We ran HSE06 on r2SCAN geometries on an In atom (bonded to 6 O; 3.20 Å from the defect) at interstitial H (charge +1; as a hydroxyl; nearest metals In at 2.5 Å, In at 2.5 Å, Ga at 2.5 Å, Ga at 2.5 Å and In at 2.9 Å) in amorphous In-Ga-Zn oxide (In:Ga:Zn = 2:1:1) (remark: such values missed their lab check, which had only other elements; a learned potential made the glass; the sign means little, as η is near 1) and found that its C_Q(¹¹⁵In) is 207 MHz.